{"formula": "Cu2GeS3", "sg": "Imm2, No. 44", "case": "+2.4% strain applied along the [001] axis", "xc": "LDA", "N(E) within ~0.2 eV of E_F [states/eV per atom]": 0.081, "E(ε) − E(0) [meV per atom]": 1.938, "stress along the uniaxial loading direction (positive for tension) [GPa]": 1.540}